Simulation summary

r2SCAN meta-GGA run on Rb2PuTa2O7 (I4/mmm, no. 139) finished: Pu magnetic moment = 5.02 μ_B
r2SCAN meta-GGA run on La4Pd12P (I4mm) finished: interband part of Im ε(ω) at a photon energy of 0.5 eV = 49, interband part of Im ε(ω) at a photon energy of 0.75 eV = 17, interband part of Im ε(ω) at a photon energy of 1 eV = 17, interband part of Im ε(ω) at a photon energy of 1.25 eV = 22, interband part of Im ε(ω) at a photon energy of 1.5 eV = 19, interband part of Im ε(ω) at a photon energy of 2 eV = 15
GW (G0W0@r2SCAN) run on Sr2Ga2SiO7 (P21, no. 4) finished: calculated minimum direct band gap = 6.52 eV, Z(VBM) = 0.78, Z(CBM) = 0.85, bandgap calculated with spin–orbit coupling (SOC) = 6.35 eV, calculated minimum direct band gap with spin-orbit coupling = 6.52 eV
r2SCAN meta-GGA run on Ta2Ni (Fmmm) finished: intraband plasma frequency = 5.68 eV, √⟨v_F²⟩ = 4.88 ×10⁵ m/s, product of electrical resistivity ρ and carrier mean free path λ = 7.90 ×10⁻¹⁶ Ω m², minimum plasma frequency = 4.89 eV, largest principal plasma frequency = 6.97 eV, ρ × λ (best axis) = 4.90 ×10⁻¹⁶ Ω m²
r2SCAN+rVV10 run on C6H15Cl3N3Sc (P21/m, no. 11) finished: Sc-site V_zz = 1.36 ×10²¹ V/m², scandium electric field gradient (EFG) asymmetry parameter = 0.12, unsigned quadrupole coupling constant (QCC) of Sc = 7.22 MHz, position of the highest-frequency peak in the scandium NQR spectrum = 1.54 MHz
r2SCAN meta-GGA run on KPr(SO4)2 (P-1, no. 2) finished: mean atoms-in-molecules (AIM) charge on K = 0.90 e, mean atoms-in-molecules (AIM) charge on Pr = 2.40 e, mean atoms-in-molecules (AIM) charge on S = 4.09 e, mean atoms-in-molecules (AIM) charge on O = -1.43 e
r2SCAN meta-GGA run on Y2Fe2Rh3B4 (Fmmm, no. 69) finished: minimum rhodium–boron bond distance d_min = 2.10 Å, minimum iron–boron bond distance d_min = 2.12 Å, minimum yttrium–rhodium bond distance d_min = 3.02 Å
r2SCAN+U run on Cd4CrPaO8 (R3m, no. 160) finished: Cd 4d PDOS per atom integrated over occupied states = 9.9, Cd 4d-band center vs. VBM (occupied states) = -6.89 eV, Cr 3d PDOS per atom integrated over occupied states = 4.0, Cr 3d-band center vs. VBM (occupied states) = -1.89 eV, Pa 6d PDOS per atom integrated over occupied states = 1.7, Pa 6d-band center vs. VBM (occupied states) = -4.14 eV